Q: What does r2SCAN+rVV10 give for the reaction O-[C5H13O2Si]* + Hf(NMe2)4 → O-Hf(NMe2)3* + [C5H13O2Si]NMe2* (Hf(NMe2)4 = tetrakis(dimethylamido)hafnium) at a full inhibitor layer of trimethoxy(propyl)silane (bound by Si(nPr)(OMe)3 + H* → SiC5H13O2* + CH4O; 2.3 per nm²), less one molecule per cell, on hydroxylated m-ZrO₂(-111) with 4.5 bridging OH/nm² (cell footprint 1.33 nm²) (remark: not checked against measurements)?
A: The reaction energy (from the separated reactants to the adsorbed products) is -0.20 eV.

Q: What does HSE06-D3(BJ)//r2SCAN+rVV10 give for the reaction BH* → B* + H* (decomposition of an adsorbed fragment; the group's H moves to a surface Ge atom that is two bonds from its site) bridging the two atoms of one dimer (Ge and Ge) on clean Ge(001)-(2×1) apart from the reaction site (cell cross-section 2.56 nm² parallel to the surface) (remark: not checked against measurements)?
A: The reaction energy is 0.31 eV.

Q: What does r2SCAN+rVV10 give for the reaction Ru(EtCp)2 → Ru(EtCp)* + EtCp* (Ru(EtCp)2 = bis(ethylcyclopentadienyl)ruthenium) on clean Mo(110) (cell footprint 1.12 nm²) (remark: not checked against measurements)?
A: The reaction energy (from the separated reactants to the adsorbed products, with the surface annealed) is -4.30 eV.

Task: estimate the rev-vdW-DF2//r2SCAN+rVV10 result for the reaction Mg (adatom) + In (top layer) → Mg (top layer) + In (adatom) (an adatom's exchange into the top layer) on unpassivated clean InN(10-10) surface (cell cross-section 1.61 nm² parallel to the surface) (remark: not checked against measurements).
Answer: reaction energy -0.88 eV and reaction energy (to the product, at the best site found) -1.18 eV